Calculated properties

a learned potential predicts that RhZn [Pm-3m] (pair: Rh Zn) has a minimum ΔE_swap for one atom pair (MLIP energies and geometries, no DFT relaxation) of 1.23 eV and an E(lowest other ordering) − E(crystal) from an ML potential (ML-relaxed cells without DFT relaxation, smallest cells only unless clearly negative in another) of 76 meV atom⁻¹.